DFT results

Formula  Symmetry  Theory  Result
Bi2Ni4ZrHf2Sb2  I-42m  DFT-r2SCAN  shortest Zr–Ni bond length 2.55 Å; shortest Ni–Bi bond length 2.61 Å; shortest Hf–Ni bond length 2.63 Å; shortest Ni–Sb bond length 2.65 Å
Rh4Sr2Sb3  Cmce  DFT-r2SCAN  shortest Rh–Sb bond length 2.61 Å; shortest Sr–Rh bond length 2.98 Å
SrMoO6Se  P-1  DFT-r2SCAN  shortest Se–O bond length 1.68 Å; shortest Mo–O bond length 1.71 Å; shortest Sr–O bond length 2.52 Å
magnesium indium telluride  I-42m  r2SCAN+rVV10  shortest Mg–Te bond length 2.80 Å; shortest In–Te bond length 2.81 Å
HoSm2K3Te6  C2/m  r2SCAN+rVV10  shortest Ho–Te bond length 3.09 Å; shortest Sm–Te bond length 3.14 Å; shortest K–Te bond length 3.47 Å
KP7  Pbcm  r2SCAN+rVV10  closest P–P contact distance 2.14 Å; shortest K–P bond length 3.43 Å
In4Pt2Pd3  C2/m  DFT-r2SCAN  shortest Pd–In bond length 2.69 Å; shortest Pt–In bond length 2.77 Å
Sn2Cu3Ca  C2/m  DFT-r2SCAN  closest Cu–Cu contact distance 2.39 Å; shortest Cu–Sn bond length 2.54 Å; shortest Ca–Cu bond length 3.02 Å
InPt6Rh5  Cmmm  DFT-r2SCAN  closest Rh–Rh contact distance 2.70 Å; closest Pt–Pt contact distance 2.73 Å; shortest Rh–Pt bond length 2.73 Å; shortest Rh–In bond length 2.78 Å
InCdSiF6  C2  DFT-r2SCAN  shortest Si–F bond length 1.67 Å; shortest In–F bond length 2.42 Å; shortest Cd–F bond length 2.47 Å
Sc6FeBi2  P-62m  DFT-r2SCAN  shortest Sc–Fe bond length 2.69 Å; shortest Sc–Bi bond length 3.05 Å
NdCo9Ga4  I4/mcm  DFT-r2SCAN  closest Co–Co contact distance 2.34 Å; shortest Co–Ga bond length 2.41 Å; shortest Nd–Ga bond length 3.27 Å